DFT results

According to rev-vdW-DF2, the elementary step CH₂CHCCH* + O* → CHCHCCH* + OH* on Mo(110) (remark: not checked against measurements) has a reaction energy with each species adsorbed separately of 0.78 eV.
At the r²SCAN+rVV10 level, a surface Si atom (bonded to 3 N, and to N of the adsorbate; 1.3 Å below the adsorbate-free surface's top heavy atom) beside intact adsorbed Ti(NMe2)4 on amorphous Si₃N₄ slab terminated by NH₂ (4.3 nm⁻²) and NH (4.3 nm⁻²) (adsorbate coverage of 0.86 per nm²) (remark: one small patch, and a learned potential made the glass; the surface is metastable, as it has a lower form; partly dissociated, with a bond stretched by over 18%; a bond of the surface opens) shows a minimum Si–N bond length of 1.71 Å, a longest Si-N bond distance of 1.75 Å and an interatomic distance of the Si-N bond (substrate to adsorbate) of 1.83 Å.
At the optB86b-vdW on r²SCAN geometries level, substitutional Co (Co(Cu)) in cubic Cu [Fm-3m, No. 225] (remark: not checked against measurements) shows a dissolution energy of Co, referenced to bulk Co of 0.69 eV.
According to B2GP-PLYP-D3(BJ)//ωB97X-D3(BJ), the gas-phase dissociative ionization e⁻ + InMe2(Me-amd) → InMe2 + Me-amd⁺ (rearranged) + 2 e⁻ (Me-amd: N,N'-dimethylacetamidinato) (remark: not checked against measurements) has a 0 K thermochemical limit for the reaction of 11.87 eV.
According to r²SCAN+rVV10//rev-vdW-DF2, the reaction AlHI2* → AlHI* + I* on Al/Rh-terminated RhAl(110) (remark: the same calculation in rev-vdW-DF2 missed its lab check; a bond is so stretched that an adsorbate may be little more than its pieces) has an activation energy from the adsorbed reactant of 0.16 eV.
At the r²SCAN ΔSCF on r²SCAN+rVV10 geometries level, a surface Ru atom (bonded to H and 9 Ru, and to 2 C of the adsorbate; 0.2 Å above the adsorbate-free surface's top heavy atom) beside the adsorbed product of the step Et* → CH2=CH2* + H* (earlier: Et is adsorbed alone) on bare Ru(0001) (coverage 0.99 per nm²) (remark: the product may have lower forms) shows a Ru 3d5/2 binding energy (referenced to the Fermi level, calibrated to one measured line) of 279.95 eV, an EB(Ru 3d5/2) − EB(substrate Ru 3d5/2) of -0.05 eV, an initial-state component of the Ru 3d5/2 binding energy shift with respect to the substrate line of -0.06 eV and a final-state contribution to the Ru 3d5/2 core-level shift relative to the substrate peak of 0.01 eV.
At the r²SCAN+rVV10 level, a free-standing (100) film of 5 cation layers cut from antipolar orthorhombic (Pbca) HfO2 (indexed on a 10.0 × 5.2 × 5.0 Å cell, bare) (remark: not checked against measurements) shows an effective coordination number (ECoN) of cation layer 1 from the higher-vacuum-level surface of 5.4, an effective coordination number (ECoN) of cation layer 2 from the higher-vacuum-level surface of 6.8, an effective coordination number (ECoN) of cation layer 3 from the higher-vacuum-level surface of 6.9, an effective coordination number (ECoN) of cation layer 4 from the higher-vacuum-level surface of 6.9 and an effective coordination number (ECoN) of cation layer 5 from the higher-vacuum-level surface of 4.9.
According to transition-state theory on HSE06-D3(BJ)//r²SCAN+rVV10, MoO2Cl2 adsorbed on a full inhibitor layer of acetylacetone (enol) (bound by Hacac + OH* → C5H7O2* + H2O; 2.0 per nm²), less one molecule per cell, on amorphous TiO2 with 4.1 OH per nm² (1.46 nm² cell, gas at 10 Pa) (remark: not checked against measurements; a better pose may have been missed; one patch of a glass that a learned potential made; with estimated vibrations) has a log10 of the equilibrium fractional coverage of the molecular (non-dissociated) precursor state at 400 °C, ignoring its reactions of -4.0.
According to HSE06 ΔSCF on r²SCAN geometries, a Si vacancy (V(Si)) in sinoite (Si₂N₂O) (charge -4, atom: N with 2 Si at 1.59 Å, 1.6 Å from the defect) (remark: such values missed their lab check) has a N 1s core-level shift relative to the perfect crystal of -5.68 eV.
According to HSE06 on r²SCAN geometries, 4H-SiC (P63mc) doped with phosphorus to 1.0×10²¹ cm⁻³ (2.08% of the silicon sites) (periodic supercell, dopant charge state q = 0, k site next to 4 C, undoped r2SCAN cell parameters, site point group 3m, SOC not included) (remark: not checked against measurements; another form is close in energy, and other methods may prefer it) has a Fermi energy measured from the bottom of the conduction band for rigid filling of the undoped host bands with as many electrons of 0.329 eV and an electronic density of states at EF from the undoped band structure, rigidly filled with the same number of conduction electrons of 6.5e+21 per eV per cm³.
At the PBE0-D3(BJ) level, gaseous InCl2(OPh) shows an electric dipole moment of 0.80 D, an orbital energy of the HOMO of -6.70 eV, a computed ΔE_HOMO-LUMO of 3.96 eV, a zero-point vibrational energy (ZPVE) of 253.5 kJ/mol, a S⦵(298 K) of 451 J/(mol K) and a strongest IR band position (harmonic) of 1286 1/cm.
According to r²SCAN, diffusion of Si-site B via Si vacancies in Si (path: the lowest for long-range travel, charge -1) (remark: a rival form or path lies close; this method missed its lab check) has a migration barrier at a hydrostatic volumetric strain of -1.5% of 2.136 eV, a migration barrier at a hydrostatic volumetric strain of +1.5% of 2.318 eV, a lowest migration barrier over all orientations under -2% biaxial strain in the (001) plane of 2.005 eV, a lowest migration barrier over all orientations under +2% biaxial strain in the (001) plane of 2.375 eV, an activation energy for migration in the most favorable orientation, uniaxially stressed along [110] to -1% strain of 2.072 eV and an activation energy for migration in the most favorable orientation, uniaxially stressed along [110] to +1% strain of 2.162 eV.
According to transition-state theory on HSE06-D3(BJ)//r²SCAN+rVV10, the reaction O-H* + MoO2Cl2 → O-MoO2Cl* + HCl at a full inhibitor layer of (dimethylamino)trimethylsilane (bound by SiMe3(NMe2) + H* → SiC3H9* + C2H7N; 2.5 per nm²) on hydroxylated α-cristobalite SiO₂(101) (4.9 single silanols/nm²) (surface cell area 1.63 nm², p = 10 Pa) (remark: not checked against measurements; with estimated vibrations) has a log10 of the net rate per site in s⁻¹ at 250 °C, for this reaction in the absence of competing ones of -6.7, a log10 of the net rate per site in s⁻¹ at 400 °C, for this reaction in the absence of competing ones of -5.6 and a log10 of the net rate per site in s⁻¹ at 550 °C, for this reaction in the absence of competing ones of -4.9.
According to rev-vdW-DF2, SiC adsorbed on Si-terminated Mo3Si(110) (remark: this method missed its lab check) has a formation energy taking CH₄(g), SiH₄(g) and H₂(g) as reference states of 1.39 eV.
According to transition-state theory with Eckart tunneling on PW6B95-D3(BJ)//ωB97X-D3(BJ), the gas-phase ligand-exchange reaction TaF₅ + SiH₃N(CH₃)₂ → Ta(N(CH₃)₂)F₄ + SiH₃F (remark: not checked against measurements; overstated, as the saddle lies below the reactants) has a log₁₀ of the rate coefficient in cm³ molecule⁻¹ s⁻¹ at 100 °C in the high-pressure limit of -12.3, a log₁₀ of the rate coefficient in cm³ molecule⁻¹ s⁻¹ at 200 °C in the high-pressure limit of -13.0, a log₁₀ of the rate coefficient in cm³ molecule⁻¹ s⁻¹ at 300 °C in the high-pressure limit of -13.4 and a log₁₀ of the rate coefficient in cm³ molecule⁻¹ s⁻¹ at 400 °C in the high-pressure limit of -13.7.
At the r²SCAN with half a core hole level, the mean spectrum of 8 random O atoms in a-InGaO (In:Ga = 1:1) (pristine structure from quench run 1, 1 eV line broadening, absolute energy scale set by the measured peak of ZnO) (remark: such values missed their lab check; a learned potential made the glass) shows an O K-edge XANES onset energy at σ = 0.25 Mb of 531.58 eV, a spectral centroid Ec of the oxygen K-edge absorption in the range 528 to 548 eV of 538.82 eV, an energy position of peak 1 of 2 in the O K-edge X-ray absorption near-edge structure of 535.0 eV and an E_peak (O K-edge XAS, 2nd of 2 peaks) of 538.4 eV.